First-principles data

hybrid DFT (HSE06) predicts that a sheet of CdMnCl4 (C2/m) (1 layer) has a net magnetic moment of 0.83 μB/atom. DFT-PBEsol predicts that Ti$_3$Cr$_2$N$_5$ (100) (C2/m, #12) (slab thickness = 12.6 Å) has a net magnetic moment of 0.40 μB/atom.